DFT (PBEsol) run on (10-11)-oriented hexagonal close-packed Ni surface, 7.5 Å film finished: mean nearest-neighbor separation = 2.408 Å, height difference between the highest and lowest nuclei in the film = 5.811 Å, shortest interatomic distance = 2.395 Å
r2SCAN meta-GGA run on (110)-oriented Ca2Pd6Sb surface [C2/m, #12], 9.7 Å film finished: mean nearest-neighbor separation = 2.664 Å, height difference between the highest and lowest nuclei in the film = 8.539 Å, shortest interatomic distance = 2.527 Å
r2SCAN meta-GGA run on (100)-oriented ordered Sr0.5Ca0.5TiO3 surface [I-42m, #121], 8.1 Å film finished: mean nearest-neighbor separation = 1.990 Å, height difference between the highest and lowest nuclei in the film = 7.384 Å, shortest interatomic distance = 1.764 Å
r2SCAN meta-GGA run on (110)-oriented Ag9Cu surface [Pmmm, #47], 9.3 Å film finished: mean nearest-neighbor separation = 2.798 Å, height difference between the highest and lowest nuclei in the film = 7.037 Å, shortest interatomic distance = 2.592 Å
HSE06 hybrid DFT run on AcOCl [P4/nmm], (100) surface, 6.3 Å film finished: mean nearest-neighbor separation = 2.630 Å, height difference between the highest and lowest nuclei in the film = 4.211 Å, shortest interatomic distance = 2.355 Å
r2SCAN meta-GGA run on (110)-oriented CoCr2Se4 surface [C2/m, #12], 10.2 Å film finished: mean nearest-neighbor separation = 2.433 Å, height difference between the highest and lowest nuclei in the film = 9.429 Å, shortest interatomic distance = 2.392 Å
r2SCAN meta-GGA run on (10-10)-oriented CaCu2Si surface [P63/mmc, #194], 3.5 Å film finished: mean nearest-neighbor separation = 2.473 Å, height difference between the highest and lowest nuclei in the film = 2.259 Å, shortest interatomic distance = 2.363 Å
HSE06 hybrid DFT run on Ca2ZnO3 [Immm], (100) surface, 9.7 Å film finished: mean nearest-neighbor separation = 2.067 Å, height difference between the highest and lowest nuclei in the film = 8.547 Å, shortest interatomic distance = 1.886 Å
r2SCAN meta-GGA run on (100)-oriented Ca2MgPt2 surface [Immm, #71], 6.4 Å film finished: mean nearest-neighbor separation = 2.722 Å, height difference between the highest and lowest nuclei in the film = 4.387 Å, shortest interatomic distance = 2.559 Å
DFT (PBEsol) run on (101)-oriented Ba2Ag6As5 surface [I4/mmm, #139], 4.5 Å film finished: mean nearest-neighbor separation = 2.637 Å, height difference between the highest and lowest nuclei in the film = 3.457 Å, shortest interatomic distance = 2.492 Å
r2SCAN meta-GGA run on (010)-oriented MgPd3P surface [P21/m, #11], 5.9 Å film finished: mean nearest-neighbor separation = 2.358 Å, height difference between the highest and lowest nuclei in the film = 3.992 Å, shortest interatomic distance = 2.246 Å
DFT (PBEsol) run on TiCoPtGa, slab cut parallel to the (100) plane, about 10 Å thick, with Pb for the outermost Ga finished: mean nearest-neighbor separation = 2.547 Å, height difference Δz between the highest and lowest atoms = 9.161 Å, d_NN between a substituted site and the rest of the film = 2.758 Å
r2SCAN meta-GGA run on (110)-oriented ordered InAs0.5Sb0.5 surface [Pmc21, #26], 15.4 Å film finished: mean nearest-neighbor separation = 2.676 Å, height difference between the highest and lowest nuclei in the film = 13.71 Å, shortest interatomic distance = 2.555 Å
r2SCAN meta-GGA run on (11-20)-oriented V6Mo surface [R-3, #148], 16.7 Å film finished: mean nearest-neighbor separation = 2.503 Å, height difference between the highest and lowest nuclei in the film = 15.58 Å, shortest interatomic distance = 2.425 Å
r2SCAN meta-GGA run on beta-PbO2 [P42/mnm], (110) surface, 7.1 Å film finished: mean nearest-neighbor separation = 2.126 Å, height difference between the highest and lowest nuclei in the film = 6.660 Å, shortest interatomic distance = 2.095 Å
r2SCAN meta-GGA run on (101)-oriented YScAs surface [P4/nmm, #129], 10.8 Å film finished: mean nearest-neighbor separation = 2.858 Å, height difference between the highest and lowest nuclei in the film = 9.457 Å, shortest interatomic distance = 2.772 Å
r2SCAN meta-GGA run on (110)-oriented YbAu2 surface [I4/mmm, #139], 5.2 Å film (remark: doubtful) finished: mean nearest-neighbor separation = 2.939 Å, shortest interatomic distance = 2.907 Å
r2SCAN meta-GGA run on (110)-oriented Au4Ag7Sb surface [C2/m, #12], 11.2 Å film finished: mean nearest-neighbor separation = 2.826 Å, height difference between the highest and lowest nuclei in the film = 9.702 Å, shortest interatomic distance = 2.728 Å
HSE06 hybrid DFT run on (010)-oriented Cd2P3I surface [C2/c, #15], 4.6 Å film finished: mean nearest-neighbor separation = 2.388 Å, height difference between the highest and lowest nuclei in the film = 4.165 Å, shortest interatomic distance = 2.179 Å
r2SCAN meta-GGA run on (110)-oriented Pd2AuZn surface [Fm-3m, #225], 8.8 Å film finished: mean nearest-neighbor separation = 2.655 Å, height difference between the highest and lowest nuclei in the film = 7.118 Å, shortest interatomic distance = 2.601 Å
r2SCAN meta-GGA run on (110)-oriented TiAuAl surface [F-43m, #216], 12.8 Å film finished: mean nearest-neighbor separation = 2.584 Å, height difference between the highest and lowest nuclei in the film = 10.70 Å, shortest interatomic distance = 2.526 Å
r2SCAN+D3(BJ) run on HfZr2Se2Te4 [Cm, #8], two-dimensional (2D) nanosheet, 1 layer finished: mean nearest-neighbor separation = 2.769 Å, height difference Δz between the highest and lowest atoms = 3.627 Å, cell parameter a = 3.927 Å, lattice parameter b = 20.38 Å
r2SCAN meta-GGA run on Ca3Al2Ge4 [C2/m], (110) surface, 15.4 Å film finished: mean nearest-neighbor separation = 2.678 Å, height difference between the highest and lowest nuclei in the film = 14.25 Å, shortest interatomic distance = 2.476 Å
r2SCAN meta-GGA run on (100)-oriented Ag4Al5 surface [P-1, #2], 8.1 Å film finished: mean nearest-neighbor separation = 2.690 Å, height difference between the highest and lowest nuclei in the film = 7.115 Å, shortest interatomic distance = 2.666 Å
DFT (PBEsol) run on BaGaSnSb3 [P21/m], (010) surface, 4.5 Å film finished: mean nearest-neighbor separation = 2.801 Å, height difference between the highest and lowest nuclei in the film = 2.682 Å, shortest interatomic distance = 2.579 Å
r2SCAN meta-GGA run on (010)-oriented BaPt2InSn surface [P21/m, #11], 7.0 Å film finished: mean nearest-neighbor separation = 2.796 Å, height difference between the highest and lowest nuclei in the film = 4.946 Å, shortest interatomic distance = 2.609 Å
r2SCAN meta-GGA run on (110)-oriented HfAuCuIn surface [F-43m, #216], 6.9 Å film finished: mean nearest-neighbor separation = 2.775 Å, height difference between the highest and lowest nuclei in the film = 5.226 Å, shortest interatomic distance = 2.709 Å
r2SCAN meta-GGA run on (11-20)-oriented ScAgGe surface [P-6m2, #187], 6.5 Å film finished: mean nearest-neighbor separation = 2.683 Å, height difference between the highest and lowest nuclei in the film = 4.673 Å, shortest interatomic distance = 2.601 Å
r2SCAN meta-GGA run on HfZrAg [P4/nmm], (100) surface, 7.7 Å film finished: mean nearest-neighbor separation = 2.962 Å, height difference between the highest and lowest nuclei in the film = 6.104 Å, shortest interatomic distance = 2.860 Å
r2SCAN meta-GGA run on (11-20)-oriented AlB2 surface [P6/mmm, #191], 4.5 Å film finished: mean nearest-neighbor separation = 1.905 Å, height difference between the highest and lowest nuclei in the film = 3.311 Å, shortest interatomic distance = 1.650 Å
r2SCAN meta-GGA run on (11-20)-oriented PtCu4Ga surface [P-3m1, #164], 8.3 Å film finished: mean nearest-neighbor separation = 2.496 Å, height difference between the highest and lowest nuclei in the film = 6.807 Å, shortest interatomic distance = 2.467 Å
r2SCAN meta-GGA run on (100)-oriented TiPt7 surface [I4/mmm, #139], 7.8 Å film finished: mean nearest-neighbor separation = 2.676 Å, height difference between the highest and lowest nuclei in the film = 5.817 Å, shortest interatomic distance = 2.607 Å